Within PET-OMAD-S (machine-learned potential), NaCuS in P6_3/mmc, no. 194 is found to have a heat of formation of -0.7 eV per atom.